Simulation summary

amorphous Si3N4 surface terminated with 4.3 NH2 and 4.3 NH groups per nm², band of the scissor of NH2 bonded to Si (3 modes per cell) at the reacting site before the step N-H* + Hf(NMe2)4 → N-Hf(NMe2)3* + HNMe2, 1.2 nm² cell by rev-vdW-DF2 (remark: not checked against measurements; one small patch, and a learned potential made the glass) → surface-normal component of the infrared intensity per cell 64 km/mol